compound	symmetry	case	functional	remark	surface energy [J m⁻²]
V₅Ru₂Fe	I4/mmm	(100) surface, 4.1 Å film	r2SCAN meta-GGA	-	2.84
KNaTeBr₆	P312	(112̄0) surface, 3.7 Å film	HISS	doubtful: it includes the strain energy of another functional's geometry	0.30
Ti3WRu2	P4/mmm	(110) surface, 8.7 Å film	HSE06 hybrid DFT	doubtful: it includes the strain energy of another functional's geometry	3.00
La₂AuGe	Fm3̄m	(110) surface, 10.5 Å film	WC	doubtful: it includes the strain energy of another functional's geometry	0.94
PdAg₂	Pnma	(001) surface, 13.6 Å film	r2SCAN meta-GGA	-	1.15
Pd4Cu5	I4/mmm	(110) surface, 11.3 Å film	BEEF-vdW	doubtful: it includes the strain energy of another functional's geometry	1.39
La₅RuSe₄	I4/m	(100) surface, 9.5 Å film	r2SCAN meta-GGA	-	0.87
ilmenite NiTiO₃	R3̄	(112̄0) surface, 7.5 Å film	rigid-ion Morse (force field)	not the ground state	1.76
L12 PtNi3	Pm-3m	(111) surface, 4.2 Å film	HSEsol	doubtful: it includes the strain energy of another functional's geometry	1.63
Mg₃Zn₃S₅Se	Cm	(010) surface, 17.7 Å film	HSE12	doubtful: it includes the strain energy of another functional's geometry	0.55
Sc₅SbSe₅	C2/m	(100) surface, 17.3 Å film	GGA-PBEsol	-	1.36
Ag₃SeF₂	Immm	(010) surface, 7.7 Å film	GGA-PBEsol	-	0.36
L12 PtCu₃	-	(311) surface, 4.4 Å film	GGA-PBEsol	-	2.08
CsAuF₆	R3̄m	(112̄0) surface, 8.1 Å film	HSE12	doubtful: it includes the strain energy of another functional's geometry	0.07
Cd₂GeSe₄	I4̄2m	(101) surface, 15.7 Å film	PET-MAD-S 1.6 (machine-learned potential)	-	0.28
Ti4Pt5Zn	P4/mmm	(101) surface, 11.1 Å film	r2SCAN meta-GGA	-	2.23